First-principles data

am-InGaZnO4, Ga atom (bonded to 4 O; 2.81 Å from the defect) at interstitial H (charge +1; as a hydroxyl; nearest metals Zn at 2.3 Å, Zn at 2.6 Å, Zn at 2.6 Å, Zn at 2.7 Å and Ga at 2.8 Å); r2SCAN (remark: not checked against measurements; a learned potential made the glass; without the cell's charged background, about 0.2 eV higher per unit of positive charge; with the core hole its sign may differ); initial-state Ga 1s binding-energy shift (relative to its element's mean in the defect-free film): -0.07 eV; initial-state Ga 1s binding-energy shift (relative to the same atom without the defect): 0.07 eV
gaseous LaCl2(OiPr); PBE0-D3(BJ); dipole moment: 4.81 D; HOMO energy: -8.08 eV; calculated HOMO-LUMO gap: 6.11 eV; zero-point energy: 260.1 kJ/mol; standard entropy at 298 K: 459 J/(mol K); harmonic wavenumber of the strongest infrared band: 1167 cm-1
SiBr2(CH3)2(ads) on W(110); r²SCAN+rVV10//rev-vdW-DF2 (remark: the same calculation in rev-vdW-DF2 missed its lab check); adsorption energy (negative if bound): -1.05 eV; formation energy (against CH4(g), SiH4(g), HBr(g) and H2(g)): -2.47 eV
CF2CCHC(CF2)OH adspecies on the Al termination of CuAl2(001) (theta phase); r²SCAN+rVV10//rev-vdW-DF2 (remark: the same calculation in rev-vdW-DF2 missed its lab check on binding energies; some starts fell apart, so it may be short-lived); harmonic free energy of adsorption at 10 Pa (200 °C): -1.86 eV; harmonic free energy of adsorption at 10 Pa (300 °C): -1.52 eV; harmonic free energy of adsorption at 10 Pa (400 °C): -1.20 eV
IrGe4 (P3_121), r2SCAN-relaxed structure; r²SCAN with spin–orbit coupling; ballistic conductance per area (across the (0001) plane): 0.253 ×10¹⁵ S/m²; ballistic conductance per area (across the (10-10) plane): 0.116 ×10¹⁵ S/m²; ballistic conductance per area (across the (11-20) plane): 0.114 ×10¹⁵ S/m²; ballistic conductance per area (across the (10-11) plane): 0.176 ×10¹⁵ S/m²
α-cristobalite SiO2(101) with 4.9 single silanols per nm², etch step (*O)3SiCl + Cl2(g) → (*O)2SiCl2 + *OCl (Cl2 breaking the Si-O back bond), 1.63 nm² cell; transition-state theory on HSE06-D3(BJ)//r²SCAN+rVV10 (remark: r2SCAN+rVV10 missed its lab check on barriers; a lower path may exist); log10 of the rate of crossing the barrier in s⁻¹ (from the gas at 1 Torr, per free site, 25 °C): -46.0; log10 of the rate of crossing the barrier in s⁻¹ (from the gas at 1 Torr, per free site, 250 °C): -25.6; log10 of the rate of crossing the barrier in s⁻¹ (from the gas at 1 Torr, per free site, 600 °C): -14.5; log10 of the rate constant of crossing the barrier in s⁻¹ (from the adsorbed state, 25 °C): -41.7; log10 of the rate constant of crossing the barrier in s⁻¹ (from the adsorbed state, 250 °C): -18.9; log10 of the rate constant of crossing the barrier in s⁻¹ (from the adsorbed state, 600 °C): -6.8
a-In–Ga–Zn–O with cation ratio In:Ga:Zn = 2:1:1, O atom (bonded to 2 In, 1 Ga and 1 Zn at 1.83 to 2.27 Å), melt-quench model no. 3, without defects; HSE06 on r²SCAN geometries (remark: such values missed their lab check; a learned potential made the glass); quadrupole coupling C_Q of ¹⁷O: 2.31 MHz
Si(100)-(2×1), with one OH and one H on each dimer, and every OH on the same side of the row, reaction O-H* + SiH2Cl2 → O-SiH2Cl* + HCl (first ligand exchange), 1.18 nm² cell; r²SCAN+rVV10 (remark: not checked against measurements); adsorption energy before reaction (negative if bound): -0.48 eV; reaction energy (from the separated reactants to the separated products): -0.38 eV; reaction energy (from the separated reactants to the adsorbed products, before desorption): -0.64 eV; desorption energy of the gaseous product: 0.26 eV